formula; case; method; isotropic ¹⁷O hyperfine constant A_iso [MHz]; uniaxial hyperfine constant b of the oxygen-17 nucleus (A∥ = a + 2b) [MHz]; spin-up minus spin-down electron count in the atom's Voronoi cell [electrons]
monoclinic HfO₂; Nb–N defect pair (Nb_Hf–N_O), charge -1, spin 1/2, on the O site with 4 Hf at a mean 2.20 Å, about C1 symmetry, nucleus: O with 3 Hf at 2.13 to 2.25 Å and 1 Nb at 2.17 Å, 2.17 Å from the atom with the most spin; PBEsol on HSE06 geometries; 0.88; -2.45; 0.023